Simulation summary

We ran DFT-PBEsol on RbNaOsO4 (I-4, tetragonal) and found that its mean electron effective mass is 2.93 electron masses. When Sc2InGaO6 (P-3m1, trigonal) is calculated with WC, the mean electron effective mass is 0.29 electron masses. When AuRhO2 (P63/mmc, hexagonal) is calculated with r2SCAN+rVV10, the mean electron effective mass is 0.55 electron masses. When Y2ScInN4 (Pmm2, orthorhombic) is calculated with DFT-r2SCAN, the mean electron effective mass is 0.32 electron masses. When lithium hexachlorohafnate (Li2HfCl6) (R-3, rhombohedral) is calculated with r2SCAN+rVV10 (remark: doubtful), the mean electron effective mass is 2.92 electron masses. We ran TASK on Sr2PI (P-3m1, trigonal) and found that its mean electron effective mass is 0.64 electron masses. We ran DFT-r2SCAN on BaSr3Ca4Sn4 (Pm) and found that its mean electron effective mass is 0.25 electron masses. We ran LAK on Hg3HfTi2N6 (C2/m, monoclinic) (remark: doubtful) and found that its mean electron effective mass is 0.42 electron masses.